Simulation summary

compound & system & functional & remark & result \\
\hline
layered hexagonal GaN co-doped with 4.17 cat% Ca and 2.08 cat% Ta, held flat & stress-free, Ga$_{45}$Ca$_{2}$TaN$_{48}$ SQS supercell, one configuration & r2SCAN+rVV10 & - & cell volume normalized per cation site 22.60 Å^3; axial ratio 1.403 \\
wurtzite GaN alloyed with B at 4.17% of the cation sites & (0001) film, -2% epitaxial strain, one Ga$_{46}$B$_{2}$N$_{48}$ SQS supercell & r2SCAN+rVV10 & - & cell volume normalized per cation site 21.40 Å^3; axial ratio 1.679; mean wurtzite internal parameter u 0.3715; mean of the two in-plane normal stresses (positive in tension) -10.0 GPa \\
Sc,F-codoped polar orthorhombic HfO$_{2}$ (Pca2₁) with Sc on 12.5% of cation sites and F on 6.25% of anion sites & stress-free, Hf$_{28}$Sc$_{4}$O$_{60}$F$_{4}$ SQS supercell, one configuration & r2SCAN+rVV10 & - & cell volume normalized per cation site 33.15 Å^3; mean displacement of the anions along the polar axis from the cubic fluorite positions 0.283 Å \\
ZrO$_{2}$ in the tetragonal P42/nmc structure with La replacing 3.12% of the cations and F replacing 1.56% of the anions & stress-free, Zr$_{31}$LaO$_{63}$F SQS supercell, one configuration & r2SCAN+rVV10 & - & cell volume normalized per cation site 34.01 Å^3 \\
wurtzite GaN with Mg on 8.33% of the cation sites and Ti on 8.33% of the cation sites & (0001) film at 0% biaxial strain, one quasi-random Ga40Mg4Ti4N48 cell & r2SCAN+rVV10 & - & cell volume normalized per cation site 23.00 Å^3; axial ratio 1.615; mean wurtzite internal parameter u 0.3790; mean of the two in-plane normal stresses (positive in tension) 0.0 GPa \\
Ti-doped antipolar orthorhombic Pbca Hf$_{0.5}$Zr$_{0.5}$O$_{2}$ with 25% of the cation sites occupied by Ti & stress-free, Hf$_{12}$Zr$_{12}$Ti$_{8}$O$_{64}$ SQS supercell, one configuration & r2SCAN+rVV10 & - & cell volume normalized per cation site 31.88 Å^3 \\
wurtzite AlN with Zn on 18.8% of the cation sites and compensating vacancies on 6.25% of the N sites & stress-free, one quasi-random Al39Zn9N45 cell, lowest unconstrained path found for polarization reversal in 48 formula units & r2SCAN+rVV10 & - & volume per cation at the transition state 22.08 Å^3; ratio of lattice constants c/a at the transition state 1.623; calculated band gap (at the transition state) 1.5 eV \\
substoichiometric polar Pca2_1 Hf$_{0.5}$Zr$_{0.5}$O$_{2}$ with uncompensated oxygen vacancies occupying 1.56% of the O sublattice & zero stress, single Hf$_{16}$Zr$_{16}$O$_{63}$ SQS, lowest-energy unconstrained switching path found, 32 f.u. reversed & r2SCAN+rVV10 & the saddle is unconfirmed & volume per cation at the transition state 33.12 Å^3; calculated band gap (at the transition state) 1.9 eV \\
polar o-phase of ZrO$_{2}$ (Pca2₁) & stress-free, uniform polarization reversal with oxygen crossing the cation planes, through Pbcm & r2SCAN+rVV10 & - & volume per cation at the transition state 33.02 Å^3; calculated band gap (at the transition state) 4.5 eV \\
Pca21-phase HfO$_{2}$ doped with 12.5% Y and 6.25% Ge (cation-site basis) and containing 3.12% compensating O vacancies (O-site basis) & zero stress, single Hf$_{26}$Y$_{4}$Ge$_{2}$O$_{62}$ SQS, lowest-energy unconstrained switching path found, 32 f.u. reversed & r2SCAN+rVV10 & - & volume per cation at the transition state 33.75 Å^3; calculated band gap (at the transition state) 4.1 eV \\
ZB Zn$_{0.67}$Mg$_{0.33}$O containing gallium dopants on 12.5% of cation sites and compensating cation vacancies at a site fraction of 6.25% & stress-free, Zn$_{23}$Mg$_{16}$Ga$_{6}$O$_{48}$ SQS supercell, one configuration & r2SCAN+rVV10 & - & cell volume normalized per cation site 23.35 Å^3 \\
zinc- and silicon-codoped wurtzite AlN, with 16.7% and 16.7% of cation sites occupied, respectively & (0001) film, -2% epitaxial strain, one Al$_{32}$Zn$_{8}$Si$_{8}$N$_{48}$ SQS supercell & r2SCAN+rVV10 & - & cell volume normalized per cation site 20.16 Å^3; axial ratio 1.664; mean wurtzite internal parameter u 0.3739; mean of the two in-plane normal stresses (positive in tension) -10.1 GPa \\
Si-substituted polar orthorhombic HfO$_{2}$ (6.25% of cation sites) with plane-by-plane dopant filling of adjacent cation planes normal to the Pca2_1 c axis & mechanically free, Hf$_{30}$Si$_{2}$O$_{64}$ cell, lowest of the unconstrained pathways found for reversing the polarization of 32 formula units & r2SCAN+rVV10 & - & volume per cation at the transition state 32.98 Å^3; calculated band gap (at the transition state) 4.8 eV \\
calcium- and zirconium-codoped wurtzite AlN, with 8.33% and 8.33% of cation sites occupied, respectively & (0001) film, -2% epitaxial strain, one Al$_{40}$Ca$_{4}$Zr$_{4}$N$_{48}$ SQS supercell & r2SCAN+rVV10 & - & cell volume normalized per cation site 21.92 Å^3; axial ratio 1.632; mean wurtzite internal parameter u 0.3795; mean of the two in-plane normal stresses (positive in tension) -7.9 GPa \\
Zr-doped layered hexagonal AlN with charge-compensating cation vacancies (Zr on 18.8%, vacancies on 6.25% of cation sites), layers held flat & stress-free, Al$_{36}$Zr$_{9}$N$_{48}$ SQS supercell, one configuration & r2SCAN+rVV10 & - & cell volume normalized per cation site 21.31 Å^3; axial ratio 1.271 \\
calcium- and vanadium-codoped wurtzite AlN, with 8.33% and 4.17% of cation sites occupied, respectively & σ = 0, Al$_{42}$Ca$_{4}$V$_{2}$N$_{48}$ SQS (one configuration), homogeneous P reversal, wurtzite → h-BN-like → inverted wurtzite & r2SCAN+rVV10 & - & volume per cation at the transition state 20.56 Å^3; ratio of lattice constants c/a at the transition state 1.286; calculated band gap (at the transition state) 0.8 eV \\
antipolar orthorhombic (Pbca) ZrO$_{2}$ doped with 18.8 cat.% Fe, charge-compensated by oxygen vacancies on 4.69% of the O sites & stress-free, Zr$_{26}$Fe$_{6}$O$_{61}$ SQS supercell, one configuration & r2SCAN+rVV10 & - & cell volume normalized per cation site 33.11 Å^3; total magnetization of the cell, spin only, initialized ferromagnetically 30 Bohr magnetons \\
polar orthorhombic (Pca21) HfO2 with Al on 12.5% of the cation sites and Ta on 12.5% of the cation sites & stress-free, one quasi-random Hf24Al4Ta4O64 cell, lowest unconstrained path found for polarization reversal in 32 formula units & r2SCAN+rVV10 & - & volume per cation at the transition state 32.86 Å^3; calculated band gap (at the transition state) 4.4 eV \\
tetragonal (P42/nmc) HfO2 with La on 6.25% of the cation sites and compensating vacancies on 1.56% of the O sites & clamped to the polar phase's (111) plane at -1% biaxial strain, in its own lowest orientation, one quasi-random Hf30La2O63 cell & r2SCAN+rVV10 & the tetragonal cell is distorted, and is tetragonal only on average & cell volume normalized per cation site 33.53 Å^3; mean of the two in-plane normal stresses (positive in tension) -1.9 GPa \\
tetragonal (P42/nmc) Hf0.5Zr0.5O2 with Ca on 3.12% of the cation sites and compensating vacancies on 1.56% of the O sites & clamped to the polar phase's (001) plane at -3% biaxial strain, in its own lowest orientation, one quasi-random Zr16Hf15CaO63 cell & r2SCAN+rVV10 & - & cell volume normalized per cation site 32.59 Å^3; mean of the two in-plane normal stresses (positive in tension) -9.4 GPa \\
Ca,O-codoped wurtzite Al$_{0.75}$Sc$_{0.25}$N with 4.17% of the cation sites occupied by Ca and 4.17% of the anion sites by O & stress-free, Al$_{34}$Sc$_{12}$Ca$_{2}$N$_{46}$O$_{2}$ SQS supercell, one configuration & r2SCAN+rVV10 & - & cell volume normalized per cation site 22.87 Å^3; axial ratio 1.543; mean wurtzite internal parameter u 0.3932 \\
wurtzite GaN alloyed with B at 8.33% of the cation sites & (0001) layer, +1% biaxial strain, one quasi-random Ga$_{44}$B$_{4}$N$_{48}$ structure, lowest polarization-inversion path found with no constraint on the path, 48 formula units & r2SCAN+rVV10 & - & volume per cation at the transition state 22.32 Å^3; ratio of lattice constants c/a at the transition state 1.639; calculated band gap (at the transition state) 2.2 eV \\
wurtzite Ga$_{0.75}$Sc$_{0.25}$N alloyed with Al at 33.3% of the cation sites & σ = 0, Ga$_{20}$Al$_{16}$Sc$_{12}$N$_{48}$ SQS (one configuration), homogeneous P reversal, wurtzite → h-BN-like → inverted wurtzite & r2SCAN+rVV10 & - & volume per cation at the transition state 22.20 Å^3; ratio of lattice constants c/a at the transition state 1.297; calculated band gap (at the transition state) 2.5 eV \\
wurtzite AlN alloyed with Gd at 8.33% of the cation sites & (0001) film, -2% epitaxial strain, one Al$_{44}$Gd$_{4}$N$_{48}$ SQS supercell & r2SCAN+rVV10 & - & cell volume normalized per cation site 21.31 Å^3; axial ratio 1.643; mean wurtzite internal parameter u 0.3776; mean of the two in-plane normal stresses (positive in tension) -8.9 GPa \\
wurtzite AlN & (0001) film at -1% biaxial strain, uniform polarization reversal through the layered hexagonal structure & r2SCAN+rVV10 & - & volume per cation at the transition state 18.16 Å^3; ratio of lattice constants c/a at the transition state 1.446; calculated band gap (at the transition state) 4.4 eV \\
Ga,F-codoped polar orthorhombic Hf$_{0.5}$Zr$_{0.5}$O$_{2}$ (Pca2₁) with Ga on 3.12% of cation sites and F on 1.56% of anion sites & mechanically free, single SQS configuration Zr$_{16}$Hf$_{15}$GaO$_{63}$F, uniform polarization flip, spacer layers turn polar and polar layers turn into spacers & r2SCAN+rVV10 & another path to the same state is lower & volume per cation at the transition state 35.57 Å^3; calculated band gap (at the transition state) 5.1 eV \\
wurtzite GaN with Gd on 8.33% of the cation sites & (0001) film at +1% biaxial strain, one quasi-random Ga44Gd4N48 cell & r2SCAN+rVV10 & - & cell volume normalized per cation site 23.97 Å^3; axial ratio 1.587; mean wurtzite internal parameter u 0.3822; mean of the two in-plane normal stresses (positive in tension) 3.7 GPa \\
polar orthorhombic (Pca21) Hf0.5Zr0.5O2 with Lu on 12.5% of the cation sites and compensating vacancies on 3.12% of the O sites & stress-free, one quasi-random Hf14Zr14Lu4O62 cell & r2SCAN+rVV10 & - & cell volume normalized per cation site 33.95 Å^3; mean displacement of the anions along the polar axis from the cubic fluorite positions 0.235 Å \\
wurtzite Al$_{0.83}$Sc$_{0.17}$N alloyed with Lu at 12.5% of the cation sites & σ = 0, Al$_{34}$Sc$_{8}$Lu$_{6}$N$_{48}$ SQS (one configuration), homogeneous P reversal, wurtzite → h-BN-like → inverted wurtzite & r2SCAN+rVV10 & - & volume per cation at the transition state 22.15 Å^3; ratio of lattice constants c/a at the transition state 1.280; calculated band gap (at the transition state) 2.2 eV \\
antipolar orthorhombic (Pbca) ZrO2 with Te on 6.25% of the cation sites & stress-free, one quasi-random Zr30Te2O64 cell & r2SCAN+rVV10 & - & cell volume normalized per cation site 34.01 Å^3 \\
polar orthorhombic (Pca21) HfO2 & (001) film at -2% biaxial strain, uniform polarization reversal with oxygen crossing the cation planes, through Pbcm & r2SCAN+rVV10 & - & volume per cation at the transition state 31.79 Å^3; calculated band gap (at the transition state) 4.7 eV \\
wz-GaN & (0001)-oriented film, -1% biaxial strain & r2SCAN+rVV10 & - & cell volume normalized per cation site 22.27 Å^3; axial ratio 1.653; mean wurtzite internal parameter u 0.3741; mean of the two in-plane normal stresses (positive in tension) -4.8 GPa \\